DFT results

When a (101̄0)-oriented surface of TiPdIn (space group P6₃/mmc) (12.0 Å film) is calculated with r²SCAN+D3(BJ), the electron work function is 4.81 eV.
We ran HSE12s on the (001) surface of Pd6CuGa5 (space group P2/m) (12.3 Å film) and found that its electron work function is 4.73 eV.
When a (112̄0)-oriented surface of TiPdGe (space group P6₃mc) (8.4 Å film) is calculated with LDA, the electron work function is 4.64 eV.
We ran PBEsol+D3(BJ)-ATM on a (100)-oriented surface of U₂Pt₂In (space group P4/mbm) (3.8 Å film) (remark: not the ground state) and found that its electron work function is 3.59 eV.
We ran HISS on the (110) surface of TaCoNiAl (space group F-43m) (6.3 Å film) (remark: doubtful) and found that its electron work function is 4.65 eV.
When a (010)-oriented surface of BaPd₂Ga (space group Pmmn) (13.9 Å film) is calculated with r²SCAN+SOC, the electron work function is 3.39 eV.
We ran HSE06 on a (010)-oriented surface of NiAs-type IrSn (10.3 Å film) and found that its electron work function is 4.39 eV.
When a (110)-oriented surface of PtNiAl₂ (space group Fm3̄m) (6.3 Å film) is calculated with r²SCAN, the electron work function is 4.83 eV.
We ran HSE06 on a (110)-oriented surface of Mo₅Ag (space group C2/m) (7.7 Å film) and found that its electron work function is 3.90 eV.
When a (311)-oriented surface of fluorite-type nickel disilicide (9.8 Å film) is calculated with r²SCAN, the electron work function is 5.06 eV. As measured, NiSi2 (Fm-3m) has a work function of 5.03 eV.
When a (112̄0)-oriented surface of Ti₂Si (space group P6₃/mmc) (8.8 Å film) is calculated with HISS, the electron work function is 4.34 eV.
When a (010)-oriented surface of TaNiGe (space group Pnma) (7.5 Å film) is calculated with r²SCAN, the electron work function is 4.71 eV.
When a (100)-oriented surface of Zr₂AuGe₂ (space group P4/mbm) (10.2 Å film) is calculated with LDA, the electron work function is 3.78 eV.
When a (100)-oriented surface of SrLaGe₄ (space group I4̄m2) (9.0 Å film) is calculated with PBEsol, the electron work function is 3.30 eV.
When an As-for-Te substitution (site 3 of 3) in a sheet of Sb₄STe₅ (1 in 10) is calculated with GAM (remark: doubtful), the electron work function is 4.88 eV.
When a thin film exposing the (112̄0) face of MgYAu₄Zn₂ (about 9 Å thick, with Ag for the outermost Au) is calculated with HSE06, the electron work function is 3.93 eV.
When a (110)-oriented surface of Mn₂FeGa (space group Fm3̄m) (4.1 Å film) is calculated with LDA, the electron work function is 4.46 eV.
When a (100)-oriented surface of ZrTiSi₄ (space group Pmma) (10.8 Å film) is calculated with PBEsol, the electron work function is 4.38 eV.
We ran HSE06 on a (010)-oriented surface of LaPd₈In₂ (space group P1̄) (12.3 Å film) and found that its electron work function is 4.50 eV.
When a (112̄0)-oriented surface of Mo₂Ru₄CuAl (space group R3̄m) (8.5 Å film) is calculated with HSE06, the electron work function is 4.83 eV.
When a (100)-oriented surface of SrCuIn₃ (space group I4mm) (9.0 Å film) is calculated with optPBE-vdW, the electron work function is 3.74 eV.
When a (110)-oriented surface of NaCl-type plutonium monobismuthide (6.7 Å film) is calculated with r²SCAN (remark: not the ground state; doubtful: the cell isn't fully relaxed), the electron work function is 3.58 eV.
When an isolated sheet of CuNb₂Se₆ is calculated with PBEsol, the electron work function is 5.07 eV.
When a (101̄1)-oriented surface of Mo₃N₂ (space group R3̄m) (7.3 Å film) is calculated with mBEEF, the electron work function is 4.52 eV.